amorphous InGaZnO_x (In/Ga/Zn molar ratio 1/2/1), O atom (bonded to 2 In, 1 Ga and 1 Zn; 2.60 Å from the defect) at an O vacancy holding two H (charge +2; as one H on metal and a hydroxyl; the missing O was bonded to 2 Ga and 1 Zn; nearest metals Ga at 1.7 Å, Zn at 2.1 Å, Ga at 2.9 Å, Ga at 3.1 Å and Zn at 3.3 Å)
functional: LAK on r2SCAN geometries
remark: such values missed their lab check; a learned potential made the glass; includes a lasting rearrangement of the glass
C_Q(¹⁷O): 3.30 MHz

reconstructed, F-bearing fluorinated wurtzite ZnO(10-10) after substitution of F for O (0.7 O sites per nm², 2 F per site), reaction O(surface) + F2(g) → 2 F(surface) + 1/2 O2(g), 1.34 nm² cell
functional: rev-vdW-DF2//r2SCAN+rVV10
remark: not checked against measurements
mean energy change of the reaction on going from zero to this coverage: -3.61 eV

wurtzite AlN, zirconium on the aluminum site complexed with zinc on the aluminum site, charge -1, spin 1/2, about Cs symmetry, nucleus: Al with 4 N at 1.84 to 1.90 Å, 3.26 Å from the atom with the most spin, mean of 2 alike
functional: r2SCAN on HSE06 geometries
remark: the sign means little, as η is near 1
quadrupole coupling constant CQ(²⁷Al): 2.80 MHz

Pt(111)/Pca2_1-Hf0.5Zr0.5O2(111)/Pt(111) junction in short circuit, 6 cation planes thick, ordered alloy, fcc Pt strained to fit the film, abrupt single-domain model, polarization counted from cubic fluorite, with 1 O removed for each outermost cation at its top interface, at the top electrode
functional: PBEsol on r2SCAN+rVV10 geometries
remark: the same calculation in r2SCAN+rVV10 missed its lab check; an electrode reconstructed; includes any change in the interface's bonding
change in the interfacial barrier EC − EF on ferroelectric switching (P away from minus toward the electrode): 0.38 eV

Hf1 O4 Si1 (space group I41/amd), aluminum on the silicon site complexed with aluminum on the silicon site, charge -1, spin 1/2, about Cs symmetry, nucleus: Al with 4 O at 1.70 to 1.81 Å, part of the defect, 1.81 Å from the atom with the most spin
functional: r2SCAN on HSE06 geometries
remark: this charge is never the stable one
integrated spin magnetization in the atom's Voronoi volume: -0.008 electrons

amorphous indium-zinc oxide (1:1 In:Zn), Zn atom (bonded to 4 O; 2.95 Å from the defect) at an O vacancy holding two H (charge +2; as one H on metal and a hydroxyl; the missing O was bonded to 3 In; nearest metals In at 1.9 Å, In at 2.3 Å, In at 2.7 Å, Zn at 3.3 Å and Zn at 3.4 Å)
functional: r2SCAN
remark: not checked against measurements; a learned potential made the glass; includes a lasting rearrangement of the glass; without the cell's charged background, about 0.2 eV higher per unit of positive charge; with the core hole its sign may differ
Zn 1s binding energy shift without final-state effects, relative to the Zn average in the defect-free film: 0.26 eV
initial-state chemical shift of the Zn 1s XPS binding energy from the same atom's defect-free value: 0.06 eV

MoSi2 (space group I4/mmm), cleavage through a sheet of interstitial O in the (001) plane, C11b structure, 2.44 O per nm² or 1 per 4 primitive cells of the plane, neutral cell, cut between atomic planes 1.33 Å apart, with Si outermost on both sides, with O on the relaxed surface after cleaving
functional: r2SCAN
workfunction (of the face with O): 4.9 eV

adsorbed SiH3 on Me-amd-precovered (1.9 nm⁻²) Ni/Si-terminated NiSi(111), 1.54 nm² cell, Me-amd: N,N'-dimethylacetamidinate
functional: rev-vdW-DF2
remark: this method missed its lab check on clean surfaces; the layer rearranges into a higher form than its reference, and a lower one may exist; the search may have missed a lower arrangement of the layer; the clean surface's cell may differ in width
adsorption energy difference from the bare surface (positive if weaker): 0.18 eV

F_O defect in a-Ga-Zn-O (Ga/Zn = 1/1), at an O site originally bonded to Ga at 1.86 Å, Ga at 1.87 Å, Zn at 1.93 Å
functional: HSE06
remark: a learned potential made the glass; not checked against measurements; one site in one model; includes a lasting rearrangement of the glass
transition level (-/+) below Ec: -0.06 eV

O3 Pb1 Zr1 (space group Pbam), silver interstitial
functional: HSE06
remark: a lower state may be missing; the carriers may be the host's own; less sure for a partly filled d or f shell; the host's gap is unsure; this method missed its lab check
transition level (+/3+) above Ev: 0.69 eV
transition level (+/3+) below Ec: 3.23 eV
transition level (-/+) above Ev: 3.40 eV
transition level (-/+) below Ec: 0.53 eV

cleavage of Hf-O in Hf(OH)3-OTi(OH)3 (cluster model for doped/mixed HfO2) by HF, in water, 3 further explicit waters, etchant at 1 mol/L, an alternative to the lowest path found, a path on which the metal first binds the new group
functional: ωB97M-V/C-PCM//B3LYP-D4
remark: this method missed its lab check; the metal has fewer neighbors than in many solids, so may react far more easily than its film; the metal may hold too few waters; ωB97M-V's barriers on metals are below measured ones; forms with a further bridge, which can be much lower, were left out
Gibbs energy of activation at 25 °C taken as the largest increase from the reactants or any preceding minimum: 83.3 kJ mol⁻¹

bare (110)-oriented Mo, band of the C-H stretch of CH2 bonded to C and three Mo (the higher in wavenumber of 2 such; one mode per cell) at the reacting site after the step Et* → CH2=CH2* + H* (earlier: Et is adsorbed alone), 1.1 nm² cell
functional: rev-vdW-DF2
remark: such values missed their lab check in r2SCAN+rVV10; the product may have lower forms
wave number (harmonic): 2929 cm^-1

Si(100)-(2×1):Cl with Cl–Si–Si–Cl dimers, C atom (in C13H17HfO; bonded to H, 2 C and Hf; one of 8 alike) of reacted Hf(MeCp)2Me(OMe) (split into C13H17ClHfO (with Cl from the slab, with no bond to the surface) and CH3 (on Si)), coverage 0.42 per nm²
functional: r2SCAN on r2SCAN+rVV10 geometries
remark: other products may be lower
ground-state Bader charge of C: -0.15 e
Q_Bader of C (final state, incl. core-hole charge): -1.29 e
increase in the adsorbate's Bader electron population with the core hole (an overestimate of the charge transfer): 0.10
difference between the highest and lowest initial-state C 1s shifts of like atoms: 0.26 eV

SiO2 layer on the 4H-SiC(1-100) surface, C atom (bonded to 3 Si at 1.79 to 1.80 Å; 1.7 Å from the defect's centre; 0.4 Å into the 4H-SiC from the interface) at interstitial H (charge -1; 1.2 Å into the amorphous SiO2 from the interface) in a stack
functional: PBEsol ΔSCF on HSE06 geometries
remark: atoms' shifts narrowly missed their lab check; one small model of the interface; its carriers may lie in a trap of the stack's own; the H stays a proton, with its electrons on the stack's own atoms
C 1s core-level shift relative to the mean binding energy inside defect-free 4H-SiC: -1.91 eV
ΔE_init(C 1s) relative to the mean binding energy inside defect-free 4H-SiC: -1.98 eV
C 1s CLS, final-state part (ref. mean line inside defect-free 4H-SiC): 0.07 eV

amorphous indium-gallium oxide (3:1 In:Ga), H atom (of a hydroxyl; nearest O at 1.028 and 1.59 Å; its O has In at 2.15 Å (which has 3 O), In at 2.20 Å (6 O)) at interstitial H (charge -1; as a hydroxyl; nearest metals In at 2.6 Å, In at 2.6 Å, In at 2.9 Å, In at 3.2 Å and In at 3.5 Å)
functional: HSE06 on r2SCAN geometries
remark: such values missed their lab check, which had only other elements; a learned potential made the glass; metals trap two of the electrons, and in HSE06 such forms are almost never as stable as charge +1
²H quadrupole coupling constant C_Q: 0.142 MHz
ηQ: 0.19

Al1 Mo3 (space group Pm-3n), argon interstitial, most stable site, Ar next to 3 Mo and 2 Al
functional: r2SCAN
lowest of the three local vibrational mode energies of Ar (host atoms fixed): 19 meV
second-lowest of the three local vibrational mode energies of Ar (host atoms fixed): 48 meV
energy of the highest of the three local vibrational modes of Ar in a frozen host lattice: 48 meV

α-cristobalite SiO2(101) with 4.9 single silanols per nm², Mn atom (in HMnO; bonded to O, and to 2 O of the surface) of the adsorbed product of the step O-Mn(EtCp)* + H2O → O-Mn(OH)* + EtCpH (earlier: Mn(EtCp)2 binds at O-H and loses EtCp as EtCpH), coverage 0.61 per nm²
functional: PBEsol ΔSCF on r2SCAN+rVV10 geometries
remark: not checked against measurements; the product may have lower forms; less sure, as electrons probably drifted into a level that the hole pulls down; about the mean of a spin-split line; less sure for a transition metal in a compound
core-level Mn 2p3/2 binding-energy shift (relative to Mn bonded to 8 C in gaseous Mn(MeCp)(CO)3): 1.43 eV

reduced-density amorphous InGaZnO4 (ρ = 5.24 g cm⁻³), O atom (bonded to 2 Ga and 2 Zn; 3.84 Å from the defect) at an O vacancy with one H 2.6 Å away (charge -1; as H on metal; the missing O was bonded to 2 In and 2 Zn; the metals nearest to the vacant site are In at 1.6 Å, In at 2.0 Å, Zn at 2.2 Å, Zn at 2.3 Å and Ga at 3.4 Å)
functional: HSE06 on r2SCAN geometries
remark: such values missed their lab check; a learned potential made the glass; metals trap two of the electrons, and in HSE06 such forms are almost never as stable as charge +1
C_Q(¹⁷O): 3.88 MHz

ordered Hf0.5Zr0.5O2 (space group P-1), cobalt on the zirconium site, an ordered alloy
functional: DD-RSH-CAM
minimum Co–O interatomic distance in charge state -2: 2.07 Å
off-center displacement of Co (charge state -2): 0.08 Å

gas-phase SiH2Cl2 activation by Mo(CH2CHCHCH2)2 through oxidative addition to yield Mo(CH2CHCHCH2)2(SiH2Cl)Cl
functional: r2SCAN-D4//ωB97X-D3(BJ)
remark: the same calculation in ωB97M-V missed its lab check on activation energies; a lower saddle may exist
activation enthalpy at 298 K relative to the separated reactants on the triplet surface: -5.4 kJ mol⁻¹

the gas-phase dissociative electron attachment e⁻ + SbCl2(OiPr) → SbCl(OiPr)⁻ + Cl
functional: r2SCAN-D4//ωB97X-D3(BJ)
remark: not checked against measurements
minimum energy thermochemically required for the reaction at 0 K: 2.16 eV

gaseous SnH3(hmds), name: (bis(trimethylsilyl)amido)trihydridotin
functional: binary-encounter-Bethe (BEB) theory on Hartree-Fock orbitals with an ωB97M-V threshold
remark: this method missed its lab check
maximum total electron ionization cross section σ_max: 30.0 Å²

rhombohedral LaAlO3, tantalum on the lanthanum site, in the growth that favours it most, with chemical potentials relative to the elements of 0 eV for Ta and -3 eV for La
functional: r2SCAN with HSE06 band edges
remark: not checked against measurements
formation energy at the VBM for charge state +2: -3.81 eV
formation energy at the VBM for charge state +1: -0.36 eV
formation energy at the VBM for charge state 0: 3.73 eV
formation energy at the VBM for charge state -1: 8.82 eV
E_form (EF at midgap): 1.51 eV

the aqueous cleavage of the Si-O bond of Si(OH)2F-OH by H2PO4⁻, 3 further explicit waters, etchant at 1 mol/L, associative path
functional: PBE0-D3(BJ)/SMD//B3LYP-D4
remark: this method missed its lab check
Gibbs free energy of association of the separated reactants into the reactant complex at 25 °C: -8.7 kJ mol⁻¹
G(TS1) − G(separated reactants) for Si–O formation at 25 °C: 19.6 kJ mol⁻¹
relative Gibbs energy of the intermediate adduct (25 °C, separated reactants taken as zero): 7.3 kJ mol⁻¹
Gibbs energy of the Si–O cleavage/H-transfer transition state TS2 at 25 °C relative to the reactants at infinite separation: 26.4 kJ mol⁻¹
relative Gibbs energy of the post-reaction complex (25 °C, separated reactants as zero): -8.5 kJ mol⁻¹

isolated Cr adatom at the A-type step (square microfacet) of Ir(111)
functional: PBEsol
E_step − E_terrace (adatom at the lower step edge): -1.276 eV

reaction CH3OH* → CH3* + OH* on Ru(10-15) precovered with 2.2 tmm per nm², 1.35 nm² cell, tmm: trimethylenemethane
functional: optB88-vdW//rev-vdW-DF2
remark: the same calculation in rev-vdW-DF2 missed its lab check on clean surfaces' barriers; the layer rearranges into a lower form than its reference; the layer has a lower arrangement that the search missed; counts from the reactant's rearranged layer; the search may have missed a lower arrangement of the layer
barrier height from the adsorbed reactant to the transition state: 1.44 eV

bare rutile TiO2(110), ordered monolayer of the carboxylic acid C13H26O2 (R-COOH → RCOO* + H*, R = dodecyl, H* on a surface anion), 3.49 molecules per nm², 2 per cell
functional: optB88-vdW on rev-vdW-DF2 geometries
remark: this kind of calculation missed its lab check; sensitive to the slab's thickness; such changes were mostly too negative
ΔWF upon coating (vacuum-level offset, band bending not included): -1.28 eV

amorphous gallium-zinc oxide (5:1 Ga:Zn), Ga atom (bonded to 4 O; 3.16 Å from the defect) at an O vacancy (charge 0; the missing O was bonded to 3 Ga; nearest metals Ga at 1.5 Å, Ga at 1.5 Å, Ga at 2.0 Å, Ga at 3.2 Å and Zn at 3.3 Å)
functional: HSE06 on r2SCAN geometries
remark: such values missed their lab check; a learned potential made the glass
⁷¹Ga QCC (C_Q): 17.1 MHz

diamond-cubic Ge, substitutional nitrogen impurity complexed with a substitutional aluminum impurity, at the measured lattice, charge 0, C3v symmetry, local vibrational mode: the highest of 4, shared by the defect's N and Al
functional: HSE06
harmonic mode frequency ω (64-site supercell, Brillouin zone sampled at one point): 505 cm^-1

amorphous In-Ga-Zn oxide (In:Ga:Zn = 4:1:1), In atom (bonded to 6 O; 3.28 Å from the defect) at an O vacancy with one H 3.5 Å away (charge -1; as H on metal; the missing O was bonded to 2 In and 1 Ga; the metals nearest to the vacant site are In at 1.7 Å, In at 1.8 Å, In at 2.1 Å, In at 3.0 Å and In at 3.6 Å)
functional: LAK on r2SCAN geometries
remark: such values missed their lab check, which had only other elements; a learned potential made the glass; it may ionize in a larger cell; metals trap two of the electrons, and in HSE06 such forms are almost never as stable as charge +1; the sign means little, as η is near 1
C_Q(¹¹⁵In): 215 MHz

monoclinic HfO2 (space group P21/c), hydrogen interstitial complexed with barium on the hafnium site, net spin 1 μB at charge -2 and 0 μB at charge -3
functional: HSE06
remark: one charge is never the lowest (negative U); such barriers missed their lab check, and real ones can be far lower
classical e⁻ capture barrier (CCD curve crossing, q_initial = -2): 0.16 eV
electron capture barrier from Marcus theory (initial charge state -2): 0.34 eV

non-crystalline La2Si2O7, reaction Si-O + H2S → Si-SH + H-O of one molecule with one Si-O bond, at one typical bond
functional: PBE0-D3(BJ) on r2SCAN+rVV10 geometries
remark: barely checked against measurements; a learned potential made the glass; probably about 0.2 eV too low, to judge by coupled cluster on molecules; the search is unsure in glasses with a metal; many such bonds gave no path; a higher saddle may lie on the way; includes the molecule's move from another atom, where it may react more easily
energy barrier relative to the most stable pre-reaction complex at the bond: 1.06 eV